First-principles data

MACE-MPA-0 (machine-learned potential) gives lutetium gallium aluminum oxide (Lu$_{2}$GaAlO$_{6}$) (C2/m, monoclinic) a V/N of 11.2 A^3/atom.
PBEsol predicts that beta-diniobium nitride (P$\bar{3}$1m, trigonal) (+2.4% biaxial strain in the (0001) plane, other dimensions held) has a N(E) within ~0.2 eV of E$_{F}$ of 0.418 states/eV per atom, a strain energy E$_{s}$ of 28.16 meV/atom and an avg. in-plane stress (+ = tension) of 13.28 GPa.
PBEsol gives a free-standing 2D crystal of Re$_{2}$S$_{3}$Se (remark: doubtful) a work function Φ of 4.34 eV.
mBJ gives Zn$_{2}$SSe (P3m1, trigonal) (-2.4% biaxial strain in the (0001) plane) (remark: doubtful: the pseudopotential, basis or grid may have caused an error) a calculated lowest direct bandgap of 2.917 eV.
PBEsol predicts that GeZrSi$_{2}$O$_{8}$ (I$\bar{4}$, tetragonal) (remark: doubtful) has a directionally averaged hole effective mass (harmonic mean) of 1.266 m0.
r2SCANh predicts that scandium indium nitride (Sc$_{3}$InN$_{4}$) (Cmmm, orthorhombic) has a calculated band gap of 1.80 eV.
PBE gives a free-standing 2D crystal of hafnium zirconium sulfide (Hf$_{2}$Zr$_{3}$S$_{10}$) (remark: without LO-TO splitting) a highest optical phonon frequency at Γ of 328 cm^-1.
PET-OMat-S (machine-learned potential) gives AlB2-type zirconium diboride (+2.4% uniaxial strain along [11-20]) a lowest optical-branch frequency at the BZ center (negative for an imaginary mode) of 433.8 cm^-1.